DFT results

A defect pair of substitutional Ge on the Zr site and the O vacancy in monoclinic zirconium dioxide [P21/c] (charge +1, spin 1/2, on the O site with 3 Zr at a mean 2.09 Å, about C1 symmetry, nucleus: Zr with 7 O at 2.06 to 2.28 Å, 3.72 Å from the atom with the most spin) was studied in HSE06 (remark: this charge is never the stable one; the isotropic part is numerically unsure by about 3 MHz; the isotropic part lacks core polarization), where its isotropic component of the ⁹¹Zr hyperfine tensor equals -4.30 MHz.